transition-state theory on optB88-vdW//r²SCAN+rVV10 (no better than guessing on published processes) predicts that the initial uptake of HfI4 after the inhibitor acetic acid (100 Pa; a layer with a one-molecule gap in each cell wherever it stays) on clean W(110) vs. amorphous SiO2 with 4.1 OH/nm² (precursor at 10 Pa) (remark: r2SCAN+rVV10 missed its lab check on sticking probabilities; first steps on ideal surfaces, not a film's selectivity; one patch of a glass that a learned potential made; the limits are for a further step that takes 1 s or no time; the reference surface relaxed to a lower form; the slab has a lower form; this approach missed its lab check on selectivity; uptake on SiO2 may be too high; uptake on W(110) is rough) has a lower bound on the uptake rate on W(110) relative to that on SiO2 at 150 °C, as log10 of -30.3 and an upper estimate of log10 of the uptake rate on W(110) relative to SiO2 at 150 °C of -18.9.